DFT results

Q: What does DFT-r2SCAN give for a (100)-oriented Zn9Sc2Ca surface (C2/m, No. 12) (4.3 Å film)?
A: The vacuum work function is 3.88 eV.

Task: estimate the rMS-RPBEl result for a (100)-oriented Cu2Ge surface (P4/nmm, No. 129) (9.2 Å film).
Answer: vacuum work function 4.50 eV

Task: estimate the r2SCAN+SOC result for a (110)-oriented Ga2Ba3Si4 surface (C2/m, No. 12) (7.9 Å film).
Answer: vacuum work function 3.21 eV

Q: What does optB88-vdW give for the (110) surface of Ti2MoAu (Fm-3m) (11.1 Å film)?
A: The vacuum work function is 4.68 eV.

Q: What does GAM give for a (110) film of FeSi2 (about 8 Å thick, with Mn for the outermost Fe) (remark: doubtful)?
A: The vacuum work function is 4.15 eV.

Task: estimate the r2SCAN+D3(BJ)-ATM result for a (110)-oriented Nb2TaTiN4 surface (P4mm, No. 99) (6.5 Å film).
Answer: vacuum work function 2.66 eV

Task: estimate the WC result for a (10-10)-oriented AgZr2Sc6 surface (P-62m, No. 189) (7.3 Å film).
Answer: vacuum work function 2.86 eV

Task: estimate the DFT-HSE06 result for a (101)-oriented Al3NiMn2 surface (P4/mmm, No. 123) (8.0 Å film).
Answer: vacuum work function 4.00 eV

Task: estimate the DFT-PBEsol result for a (100)-oriented Bi2Ca3NaH surface (Immm, No. 71) (11.5 Å film).
Answer: vacuum work function 3.36 eV

Task: estimate the optB88-vdW result for a (11-20)-cut slab of NbCaB4 (about 8 Å thick, with Sr for the outermost Ca).
Answer: vacuum work function 3.23 eV

Q: What does r2SCAN+SOC give for a (100)-oriented ZnPtSr2 surface (P21/m, No. 11) (17.3 Å film)?
A: The vacuum work function is 2.99 eV.

Task: estimate the DFT-PBEsol result for a (100)-oriented Ga2MoTi2 surface (P4/mbm, No. 127) (13.5 Å film).
Answer: vacuum work function 4.34 eV